Sc-Ga-Sn compound Sc<sub>5</sub>Ga<sub>2</sub>Sn [Fmmm, #69], point defect Zn<sub>Sn</sub>, 1 out of 4 by DFT (PBEsol) -> electronic density of states near the Fermi level (within about 0.4 eV) 1.136 states/eV per atom
Ti<sub>2</sub>CO [I4<sub>1</sub>/amd, #141] by MACE-MPA-0 (machine-learned potential) -> G<sub>Hill</sub> 148.3 GPa, Young's modulus (Voigt–Reuss–Hill average) 363.2 GPa, elastic modulus C<sub>11</sub> 541.4 GPa, elastic modulus C<sub>12</sub> 121.7 GPa, elastic modulus C<sub>13</sub> 100.7 GPa, elastic modulus C<sub>33</sub> 315.0 GPa